MgPt5P(112) surface [P4/mmm] by r2SCAN -> surface formation energy 1.62 J m⁻²